Formula, Space group, System, Theory, "Distance from the Au atom to its nearest neighbour, S (charge +1) [Å]", Displacement of the Au atom from the lattice site (charge +1) [Å], "Distance from the Au atom to its nearest neighbour, S (charge 0) [Å]", Displacement of the Au atom from the lattice site (charge 0) [Å], "Distance from the Au atom to its nearest neighbour, S (charge -1) [Å]", Displacement of the Au atom from the lattice site (charge -1) [Å]
ordered ZnSe₀.₂₅S₀.₇₅, #215, "Au_Zn defect, alloy with ordered site occupancies", hybrid DFT (HSE06), 2.37, 0.28, 2.35, 0.42, 2.42, 0.32